First-principles data

Calculations on Rh(hfac)(CO)2 adsorbed on Rh(111) precovered with 23.5 B per nm² (1.57 nm² cell, hfac: hexafluoroacetylacetonate) with rev-vdW-DF2 (remark: this method missed its lab check on clean surfaces; the surface itself rearranges; the layer has a lower arrangement that the search missed; the search may have missed a lower arrangement of the layer) yield an adsorption energy (negative if bound) of -3.42 eV and a change in adsorption energy from the clean surface (positive if weaker) of -0.04 eV. Calculations on Co(Me-amd)2 adsorbed on Si-terminated CoSi2(111) precovered with 6.1 I per nm² (1.49 nm² cell, Me-amd: N,N'-dimethylacetamidinate) with optB88-vdW//rev-vdW-DF2 (remark: the same calculation in rev-vdW-DF2 missed its lab check on clean surfaces; an adsorbed state may be short-lived; the search may have missed a lower arrangement of the layer) yield an adsorption energy (negative if bound) of -1.43 eV. With ωB97M-V//r²SCAN+rVV10, we obtain for CH4 on F-passivated α-Al2O3(1-102) with 8.2 terminal and 8.2 bridging F per nm² (coverage 0.82 per nm², intact) (remark: not checked against measurements; the surface is metastable, as it has a lower form) an adsorption energy (negative if bound) of -0.13 eV. Calculations on WF6 adsorbed on GaN(0001), with three F for every four top Ga atoms (coverage 0.95 per nm², intact) with r²SCAN+rVV10 (remark: not checked against measurements; the slab has an unscreened polarization field; a bond of the surface opens) yield an adsorption energy (negative if bound) of -1.35 eV. With HSE06-D3//r²SCAN+rVV10, we obtain for B2H6 on F-functionalized α-cristobalite SiO2(101) (4.9 F per nm²) (coverage 0.61 per nm², intact) (remark: not checked against measurements) an adsorption energy (negative if bound) of -0.27 eV. With ωB97M-V//r²SCAN+rVV10, we obtain for adsorbed CF3 on Si(111):H with every surface Si site bearing one H (coverage 0.87 per nm², intact) (remark: not checked against measurements; at best metastable, as a reacted form is lower in r2SCAN+rVV10; a bond of the surface opens) an adsorption energy (negative if bound) of -0.47 eV. With HSE06-D3//r²SCAN+rVV10, we obtain for Si2H6 adsorbed on amorphous HfO2 with 6.7 F per nm² (coverage 0.84 per nm², intact) (remark: not checked against measurements; one small patch, and a learned potential made the glass; the surface is metastable, as it has a lower form) an adsorption energy (negative if bound) of -0.77 eV. With r²SCAN+rVV10//rev-vdW-DF2, we obtain for N2 adsorbed on Ru(0001) precovered with 1.9 (MeCp) per nm² (1.59 nm² cell) (remark: the same calculation in rev-vdW-DF2 missed its lab check on clean surfaces) an adsorption energy (negative if bound) of -0.92 eV. With vdW-DF2, we obtain for tricarbonyl(1,3-cyclohexadiene)ruthenium adsorbed on Mo(110), with half a layer of O in threefold hollows (2×1) (coverage 0.89 per nm², intact) (remark: not checked against measurements; a bond of the surface opens) an adsorption energy (negative if bound) of -0.60 eV. With r²SCAN+rVV10//rev-vdW-DF2, we obtain for Al(Me-amd)(C2H5)2 adsorbed on Al/Ru-terminated RuAl(110) (Me-amd: N,N'-dimethylacetamidinate) (remark: the same calculation in rev-vdW-DF2 missed its lab check; the slab's lower magnetic state isn't used) an adsorption energy (negative if bound) of -2.80 eV and a formation energy (against Al(s), CH4(g), NH3(g) and H2(g)) of 4.22 eV. Calculations on W(NtBu)2(NMe2)2 adsorbed on fluorinated rutile TiO2(110), with 5.2 terminal F and 5.2 bridging F per nm² (coverage 0.65 per nm², intact) with RPBE-D3//r²SCAN+rVV10 (remark: not checked against measurements; its spin isn't that in which it was relaxed; the gap nearly closes, so it's sensitive to the cell and method; depends on the slab's thickness; the surface is metastable, as it has a lower form) yield an adsorption energy (negative if bound) of -1.26 eV. Calculations on AlH2Cl on the θ-CuAl2(101) surface terminated by Al and Cu with rev-vdW-DF2 (remark: this method missed its lab check) yield an adsorption energy (negative if bound) of -1.51 eV and a formation energy (against Al(s), HCl(g) and H2(g)) of -1.69 eV. Calculations on HfCp(NMe2)3 adsorbed on a free monolayer of WS2 (coverage 0.72 per nm², intact) with rev-vdW-DF2//r²SCAN+rVV10 (remark: not checked against measurements) yield an adsorption energy (negative if bound) of -0.70 eV. Calculations on cyclo[CH2CH2CH2CH2CH2CH2] adsorbed on Mo/Si-terminated tetragonal MoSi2(110) with rev-vdW-DF2 (remark: this method missed its lab check) yield an adsorption energy (negative if bound) of -0.67 eV and a formation energy (against CH4(g) and H2(g)) of 3.15 eV. Calculations on CH3 adsorbed on Si-terminated IrSi(011) (axes b < a < c) precovered with 7.6 Si per nm² (1.57 nm² cell) with optB88-vdW//rev-vdW-DF2 (remark: the same calculation in rev-vdW-DF2 missed its lab check on clean surfaces) yield an adsorption energy (negative if bound) of -2.75 eV and a change in adsorption energy from the clean surface (positive if weaker) of -0.10 eV. With optB88-vdW//rev-vdW-DF2, we obtain for SiHCl3 adsorbate on the Ni/Si-terminated NiSi(111) surface carrying 1.9 C2H5C5H4 per nm² (1.54 nm² cell) (remark: the same calculation in rev-vdW-DF2 missed its lab check on clean surfaces) an adsorption energy (negative if bound) of -0.69 eV. With rev-vdW-DF2, we obtain for H2/Ir(211) precovered with hfac at a density of 2.2 nm⁻² (1.82 nm² cell, hfac: hexafluoroacetylacetonate) (remark: this method missed its lab check on clean surfaces; it may split as it lands) an adsorption energy (negative if bound) of -0.31 eV. With r²SCAN+rVV10, we obtain for ZnEt2 adsorbed on Ge(111), with one H on each top Ge atom (coverage 0.80 per nm², intact) (remark: not checked against measurements) an adsorption energy (negative if bound) of -0.42 eV.